Formula; Space group; System; Method; Remark; Result
4H-silicon carbide; -; Ni replacing Si, 4H, Si(h) site, charge state -1, 3 unpaired electrons, free-carrier scattering neglected, directionally averaged; r²SCAN + T-matrix and Boltzmann transport; "this method missed its lab check on dopants that give free carriers; the defect's scattering is probably a little low; leaves out scattering by the defect's spin or reorientation"; "defect concentration giving ΔκL/κL,0 = −10% at 300 K 5e+18 per cm³; defect concentration giving ΔκL/κL,0 = −50% at 300 K 1.1e+20 per cm³"
α-alumina; R-3c, #167; Ni in an interstitial position; HSE06; "a lower state may be missing; this method missed its lab check"; "upper limit of the stable charge-state range 3 e; lowest stable charge state -2 e"
elementary step HCO* + * → CH* + O* on NiSi2(111) with Si termination; -; -; rev-vdW-DF2; this method missed its lab check; activation barrier relative to the adsorbed reactant 1.29 eV
free pair of neutral helium and rubidium atoms; -; state: lowest found, energy reference: free atoms; scalar-relativistic CCSD(T); not checked against measurements; "pair potential V(r) at r = 0.7 Å 76.99 eV; pair potential V(r) at r = 0.8 Å 51.42 eV; pair potential V(r) at r = 0.9 Å 35.95 eV; pair potential V(r) at r = 1 Å 25.82 eV; pair potential V(r) at r = 1.1 Å 18.72 eV; pair potential V(r) at r = 1.2 Å 13.56 eV"
gallium nitride (GaN); -; N-on-Ga antisite defect, charge -1, spin 1/2, about Cs symmetry, nucleus: Ga with 4 N at 1.93 to 2.14 Å, 3.08 Å from the atom with the most spin, mean of 2 alike; PBEsol on HSE06 geometries; -; "e²qQ/h for ⁶⁹Ga 23.6 MHz; spin-up minus spin-down electron count in the atom's Voronoi cell 0.007 electrons"
HF-mediated In–P bond scission in the InP model cluster In(OH)2(H2O)-PH2 in water; -; no further explicit waters, etchant at 1 mol/L, an alternative to the lowest path found, a path on which the metal first binds the new group; ωB97M-V/SMD//B3LYP-D4; "this method missed its lab check; the metal has fewer neighbors than in many solids, so may react far more easily than its film; the metal may hold too few waters; ωB97M-V's barriers on metals are below measured ones"; Gibbs free energy barrier at 25 °C (largest rise from the reactants or any preceding minimum) 106.3 kJ/mol
BCl3 adsorbed on bare wurtzite ZnO(10-10); -; coverage 0.75 per nm², intact; r²SCAN+rVV10; at best metastable, as a reacted form is lower in r2SCAN+rVV10; "shortest Cl(adsorbate)-Zn(surface) bond length 2.40 Å; shortest B(adsorbate)-O(surface) bond length 1.41 Å; largest change in boron-chlorine bond length on adsorption 0.258 Å"
amorphous InGaZnO4 with 6.9 OH groups per square nanometer; -; "reaction O-SnBr3* + H2O → O-SnBr2(OH)* + HBr (co-reactant's ligand exchange; following O-H* + SnBr4 → O-SnBr3* + HBr; the grafted Sn is bonded to two O of the surface), surface supercell of 1.16 nm²"; RPBE//r²SCAN+rVV10; "r2SCAN+rVV10 missed its lab check on barriers; a lower path may exist; one patch of a glass that a learned potential made; the barrier may be largely the molecule's release from another site; the saddle may be that of another motion"; "energy barrier measured from the adsorbed state 1.59 eV; apparent activation energy (TS relative to the separated reactants) 1.34 eV; reverse barrier relative to an intermediate state 0.50 eV; max(Ej − Ei) over all states i and later states j of the reaction path, including the desorbed state 1.59 eV"
amorphous Si3N4 with 4.3 NH2 and 4.3 NH per nm²; -; "reaction [C2H2N3]* + Mo(CO)6 → [C2H2N3]Mo(CO)5* + CO at a full inhibitor layer of 1,2,4-triazole (bound by triazole + NH2* → C2H2N3* + NH3; 3.4 per nm²), less one molecule per cell,, 1.16 nm² cell, gas at 10 Pa"; transition-state theory on HSE06-D3(BJ)//r²SCAN+rVV10; "not checked against measurements; its edge-sharing tetrahedra may be unusually reactive; one patch of a glass that a learned potential made; the slab has a lower form; with estimated vibrations"; "Arrhenius Ea of the reaction from the adsorbed state at 250 °C 1.37 eV; log10(k/s⁻¹) from the adsorbed state at 250 °C -0.4; decadic logarithm of the reverse reaction rate constant, k in s⁻¹, at 250 °C 4.1; Ea for desorption of the gaseous product (Arrhenius, 250 °C) 0.20 eV; log10 k_des (k_des in s⁻¹) for the gaseous product at 250 °C 12.5; log10 of the fraction of impinging molecules that react at 250 °C -10.4"
m-zirconia; -; H in an interstitial position paired with F in an interstitial position, charge +1, spin 1/2, about C1 symmetry, nucleus: O with 1 F at 2.14 Å, 3 Zr at 2.19 to 2.23 Å and 1 O at 2.25 Å, with the most spin; PBEsol on HSE06 geometries; -; "a_iso(¹⁷O) -40.7 MHz; b(¹⁷O) in A∥ = a + 2b -94.0 MHz; ¹⁷O CQ -8.86 MHz; spin-up minus spin-down electron count in the atom's Voronoi cell 0.598 electrons"
interstitial F at the Σ3 (112)[1-10] symmetric tilt grain boundary in CsCl-type RuAl; -; solute coverage of 4.59 nm⁻²; r²SCAN + Landauer transport; "this method missed its lab check on pure metals' clean boundaries; may not be converged"; "solute contribution to the specific grain boundary resistance 0.906 fΩ m²; areal resistance 1.56 fΩ m²; mean reflection coefficient for electrons 68.1 %; conductance per area from the Landauer formula 0.4361 ×10¹⁵ S/m²"
layered hexagonal (held flat) GaN with Y on 50% of the cation sites; -; stress-free, one quasi-random Ga24Y24N48 cell; r²SCAN+rVV10; -; "cell volume per cation 28.09 Å³; axial ratio c/a 1.322"
O vacancy in amorphous In–Ga–Zn–O with a cation ratio In:Ga:Zn of 10:1:1; -; independent structural model 2 with 177 atoms; r²SCAN; "a learned potential made the glass; not checked against measurements"; long-range Em from the lowest-energy site in the +2 charge state 1.23 eV
isolated Al adatom on C15-structured Al2Ca(100) with Ca termination; -; bulk-terminated, minimum-surface-energy termination; RPBE; "not checked against measurements; this ideal face wouldn't be stable in equilibrium"; effective formation energy with chemical potentials set by the stoichiometric bulk crystal at 300 °C 0.28 eV
B-tantalum pentoxide; -; Pb replacing Ta; r²SCAN with HSE06 band edges; "spin-orbit coupling matters here, and is left out; the host's gap is unsure; the carriers probably lie mostly on the host's atoms; this method missed its lab check"; "E(1−/3−) - E_VBM 3.29 eV; E_CBM - E(1−/3−) 1.45 eV"
gas-phase reaction NbCl5 + SiH4 → NbHCl4 + SiH3Cl; -; -; transition-state theory on ωB97M-V//PBE0-D3(BJ); not checked against measurements; "log10 of the effective first-order rate constant in s⁻¹ for 100 Pa of coreactant at 200 °C -5.0; log10 of the effective first-order rate constant in s⁻¹ for 100 Pa of coreactant at 300 °C -3.6; log10 of the effective first-order rate constant in s⁻¹ for 100 Pa of coreactant at 400 °C -2.6"